[r2SCAN] LiVF₃ (space group R3c): magnetic moment = 0.6 μB per atom
[HSE06@PBE] Ga₂SeS (space group R3m), 2D sheet, 1 layer: calculated band gap = 3.1 eV
[PBE] RbCdF₃ (space group Pm3̄m): mean electronic relative permittivity = 2.388, long-wavelength refractive index (mean over directions) = 1.545, birefringence (extraordinary less ordinary index) = 0.000
[PBEsol] LiFeAs(100) (space group P4/nmm), 5.7 Å film: work function = 4.1 eV
[PBE] PbGe2Si3C6 (space group P31m): energy of mixing from GeSiC2 and PbSiC2 in the P3m1 structure = -6.907 meV/atom, hole mass (harmonic mean over directions) = 0.521 m_e
[PBEsol] PtGe₂ (space group Pnnm), Ptᵢ⁰ center, 24-atom cell: density of states within about 0.4 eV of the Fermi level = 0.324 states/eV per atom
[PBE] Ti₂CN(101̄0) (space group P3̄m1), 10.4 Å film: surface energy = 2.4 J/m²
[HSE06] K₂PdAs₂(100) (space group Cmcm), 9.9 Å film (remark: doubtful: the run may have ended in a false, metastable or unconverged electronic or spin state): work function = 3.0 eV
[PBEsol] MgSnCS(112̄0) (space group R3m), 3.8 Å film: ionization energy = 5.3 eV
[r2SCAN] Ge₄STe₃ (space group Cm), Ga_Ge center (site 1 of 3), 4.17% Ga: calculated widest gap near the Fermi level = 0.235 eV, calculated gap between filled and empty levels = 0.000 eV
[r2SCAN] Na₂BrF (space group P4/mmm): hole mass (harmonic mean over directions) = 1.327 m_e, energy of mixing from NaF and NaBr in the Fm-3m structure = 228.2 meV/atom
[WC] PdAsSe(110) (space group P2₁3), 4.3 Å film: electron affinity = 4.9 eV